Boltzmann equation in PET-OMat, on a structure that the potential relaxed and DFT didn't predicts that CrAlMgO₄ spinel (space group Imma, #74) (temperature: 600) has a MLIP-predicted mean relative line width of the phonon modes at 600 K from the Peierls-Boltzmann equation of 1.61 %, a proportion of lattice thermal conductivity due to interband phonon tunnelling at 600 K (Boltzmann transport, machine-learned interatomic potential) of 5.53 %, a four-phonon scattering fraction for heat-carrying phonons at 600 K (BTE, MLIP) of 5.9 % and a cutoff MFP giving half of the total lattice thermal conductivity at 600 K by the BTE with a machine-learned force field of 43.2 nm.